Relaxed structures from a DFT study of Be on C's site next to a vacancy of C in C (Fd-3m)

They can include metastable forms, forms that only their symmetry keeps from distorting, and reference structures, such as a clean host or a free molecule. Many lattices were held, and may come from another functional. Learned potentials proposed many of the starting structures, and made any amorphous part.

A supercell with the defect (1 Be and 214 C atoms, charge +1, net moment 1 μB), relaxed in HSE06:
215
Lattice="0 0 10.6793 0 -10.6793 0 10.6793 0 0" pbc="T T T"
C 0.445 -10.237 0.44
C 4.009 -10.25 0.428
C 7.565 -10.236 0.444
C 2.224 -8.46 0.438
C 5.78 -8.463 0.447
C 9.342 -8.453 0.443
C 0.433 -6.666 0.431
C 7.558 -6.677 0.45
C 2.214 -4.888 0.438
C 9.338 -4.893 0.443
C 0.441 -3.112 0.441
C 4.004 -3.12 0.448
C 7.562 -3.117 0.445
C 2.226 -1.342 0.437
C 5.786 -1.34 0.444
C 9.344 -1.334 0.443
C 3.994 -6.685 0.452
C 5.779 -4.901 0.451
C 3.111 -9.366 1.321
C 6.672 -9.347 1.337
C 10.23 -9.35 1.326
C 1.334 -7.57 1.329
C 8.452 -7.566 1.336
C 3.108 -5.799 1.349
C 6.662 -5.792 1.343
C 10.231 -5.783 1.333
C 1.332 -4.002 1.334
C 4.89 -4.013 1.34
C 8.449 -4.007 1.336
C 3.115 -2.229 1.333
C 6.673 -2.229 1.336
C 10.231 -2.227 1.332
C 1.331 -0.461 1.321
C 4.895 -0.45 1.332
C 8.454 -0.447 1.333
C 4.864 -7.579 1.359
C 2.231 -10.246 2.205
C 5.789 -10.244 2.22
C 9.347 -10.232 2.223
C 4.006 -8.524 2.193
C 7.563 -8.456 2.227
C 0.455 -8.449 2.22
C 5.766 -6.687 2.238
C 9.345 -6.675 2.225
C 2.144 -6.61 2.16
C 0.433 -4.881 2.216
C 3.994 -4.902 2.235
C 7.558 -4.9 2.227
C 2.224 -3.114 2.225
C 5.782 -3.12 2.227
C 9.34 -3.114 2.222
C 0.446 -1.336 2.22
C 4.007 -1.34 2.223
C 7.565 -1.337 2.223
C 1.331 -9.378 3.044
C 4.887 -9.35 3.118
C 8.456 -9.343 3.113
C 6.667 -7.568 3.118
C 10.241 -7.564 3.114
C 1.334 -5.779 3.12
C 4.864 -5.808 3.129
C 8.452 -5.786 3.116
C 3.112 -4.006 3.118
C 6.67 -4.01 3.117
C 10.23 -4 3.116
C 1.335 -2.225 3.113
C 4.896 -2.229 3.115
C 8.454 -2.224 3.114
C 3.116 -0.452 3.11
C 6.677 -0.448 3.116
C 10.239 -0.443 3.106
Be 2.698 -7.987 3.538
C 0.476 -10.21 3.991
C 4.005 -10.239 3.998
C 7.567 -10.233 4.003
C 5.778 -8.455 4.005
C 9.352 -8.451 4.001
C 0.454 -6.67 3.999
C 7.562 -6.676 4.006
C 2.224 -4.888 4.01
C 5.78 -4.897 4.013
C 9.342 -4.892 4.003
C 0.444 -3.111 4.004
C 4.005 -3.115 4.006
C 7.565 -3.115 4.005
C 2.227 -1.334 4.001
C 5.789 -1.339 4.003
C 9.349 -1.33 4.003
C 4.005 -6.643 4.074
C 6.674 -9.344 4.894
C 10.252 -9.332 4.882
C 4.886 -7.568 4.9
C 8.456 -7.563 4.893
C 1.33 -7.494 4.928
C 3.11 -5.771 4.916
C 6.672 -5.787 4.897
C 10.23 -5.776 4.9
C 1.333 -4 4.896
C 4.894 -4.003 4.899
C 8.454 -4.003 4.897
C 3.116 -2.226 4.894
C 6.679 -2.226 4.897
C 10.237 -2.22 4.893
C 4.906 -0.459 4.904
C 1.345 -0.438 4.884
C 8.461 -0.44 4.892
C 3.197 -9.411 4.961
C 2.231 -10.219 5.769
C 5.788 -10.236 5.786
C 9.356 -10.227 5.777
C 7.567 -8.453 5.783
C 0.476 -8.441 5.76
C 4.005 -8.448 5.789
C 2.231 -6.655 5.796
C 5.789 -6.67 5.794
C 9.347 -6.673 5.783
C 0.445 -4.89 5.787
C 4.008 -4.878 5.8
C 7.565 -4.894 5.786
C 2.225 -3.111 5.786
C 5.788 -3.113 5.787
C 9.346 -3.111 5.784
C 0.45 -1.327 5.779
C 4.008 -1.338 5.786
C 7.57 -1.333 5.783
C 4.906 -9.354 6.688
C 1.345 -9.334 6.668
C 8.461 -9.342 6.669
C 3.115 -7.56 6.682
C 6.677 -7.566 6.677
C 10.238 -7.556 6.673
C 1.33 -5.77 6.691
C 4.894 -5.782 6.679
C 8.453 -5.783 6.676
C 3.114 -3.997 6.682
C 6.675 -4.005 6.677
C 10.233 -4 6.676
C 1.336 -2.22 6.671
C 4.898 -2.228 6.679
C 8.457 -2.223 6.674
C 3.126 -0.452 6.681
C 6.681 -0.447 6.676
C 10.239 -0.439 6.669
C 0.45 -10.229 7.556
C 4.008 -10.236 7.567
C 7.57 -10.233 7.562
C 2.227 -8.451 7.564
C 5.789 -8.453 7.569
C 9.349 -8.453 7.559
C 0.445 -6.67 7.566
C 4.006 -6.673 7.569
C 7.565 -6.673 7.567
C 2.226 -4.887 7.572
C 5.786 -4.894 7.569
C 9.344 -4.892 7.564
C 0.445 -3.11 7.563
C 4.006 -3.113 7.569
C 7.566 -3.114 7.565
C 2.225 -1.333 7.563
C 5.788 -1.335 7.565
C 9.347 -1.331 7.561
C 10.237 -9.343 8.449
C 1.336 -0.442 8.449
C 3.116 -9.344 8.455
C 6.679 -9.347 8.455
C 1.334 -7.563 8.455
C 4.895 -7.565 8.458
C 8.454 -7.564 8.454
C 3.114 -5.783 8.458
C 6.673 -5.786 8.458
C 10.23 -5.782 8.456
C 1.333 -4 8.456
C 4.894 -4.007 8.459
C 8.453 -4.005 8.456
C 3.116 -2.226 8.455
C 6.676 -2.227 8.456
C 10.234 -2.223 8.452
C 4.899 -0.45 8.457
C 8.457 -0.445 8.452
C 2.225 -10.236 9.34
C 5.788 -10.237 9.343
C 9.346 -10.234 9.34
C 0.444 -8.454 9.341
C 4.005 -8.456 9.344
C 7.565 -8.455 9.345
C 2.224 -6.675 9.344
C 5.782 -6.677 9.35
C 9.34 -6.672 9.343
C 0.441 -4.891 9.342
C 4.004 -4.898 9.349
C 7.562 -4.895 9.346
C 2.223 -3.114 9.343
C 5.785 -3.117 9.347
C 9.343 -3.113 9.343
C 0.445 -1.333 9.34
C 4.007 -1.34 9.342
C 7.566 -1.335 9.343
C 1.333 -9.346 10.229
C 4.894 -9.349 10.232
C 8.454 -9.347 10.232
C 3.112 -7.568 10.235
C 6.67 -7.567 10.239
C 10.23 -7.566 10.23
C 1.332 -5.784 10.232
C 4.89 -5.79 10.243
C 8.449 -5.786 10.237
C 3.115 -4.006 10.236
C 6.671 -4.009 10.238
C 10.231 -4.005 10.234
C 1.333 -2.227 10.229
C 4.895 -2.23 10.236
C 8.453 -2.226 10.234
C 3.114 -0.453 10.226
C 6.675 -0.448 10.235
C 10.233 -0.446 10.229
